Simulation summary

bare tetragonal SrTiO3(001), SrO-ended, recoil ejection of Sr from the surface, kick along the outward normal to the Sr atom, which has 8 Sr-O bonds to the surface and lies 0.19 Å below the highest atom, 1.21 nm² cell at 0 K, one trajectory after a recoil of 11.77 eV
functional: r2SCAN molecular dynamics
normal translational energy En of Sr at time 10.14 fs: 11.10 eV
normal translational energy En of Sr at time 21.35 fs: 9.69 eV
normal translational energy En of Sr at time 33.5 fs: 7.98 eV
normal translational energy En of Sr at time 44.71 fs: 6.31 eV
normal translational energy En of Sr at time 60.47 fs: 4.08 eV
normal translational energy En of Sr at time 78.47 fs: 2.42 eV